DFT results

## ordered In0.5Ga0.5Se (space group R3m), freestanding sheet, 3-layer
HSE06@PBE results
remark: doubtful
CBM depth below vacuum: 4.2 eV

## TiCu (space group P-6m2), (11-20) surface plane, 6.8 Å slab
DFT-PBE results
surface energy σ: 1.6 J m⁻²

## InGaAsP (space group Pmm2), neutral Ga vacancy (site 2 of 3), 24-atom cell, from the pure elements
revPBE results
remark: doubtful: it includes the strain energy of another functional's geometry
ΔEf: 3.3 eV

## Ru2GeSi (space group Pmn21), (010) surface, 11.7 Å film
DFT-PBEsol results
N(E) within ~0.2 eV of EF: 0.638 states/eV per atom